At the MACE-MPA-0 (machine-learned potential) level, Fe$_3$CrV$_8$ (#12) (remark: without LO-TO splitting) shows a top optical phonon of 247 cm-1.
At the SevenNet-l3i5 (machine-learned potential) level, In$_4$AuCo$_2$Ti$_4$ (#10) (remark: without LO-TO splitting) shows a top optical phonon of 253 cm-1.